First-principles data

PBE0 gives ordered MoS<sub>0.5</sub>Se<sub>1.5</sub> in P3m1 a calculated widest DOS gap near the Fermi level E<sub>F</sub> of 1.899 eV and a calculated HOMO-LUMO energy gap ΔE<sub>HL</sub> of 1.899 eV.
r²SCAN gives a (110)-oriented surface of LiMg<sub>2</sub>Ga in Fm-3m (4.6 Å film) (remark: doubtful: it includes the strain energy of another functional's geometry) a surface formation energy of 0.67 J/m2.
GGA-PBE gives a (001)-oriented surface of orthorhombic NiGe (11.5 Å film) an electronic density of states near the Fermi level (within about 0.2 eV) of 0.460 states/eV per atom.
GGA-PBE predicts that a (010)-oriented surface of Ge<sub>2</sub>SiN<sub>4</sub> in P2<sub>1</sub>/m (6.0 Å film) has an electron affinity (EA) of 4.75 eV.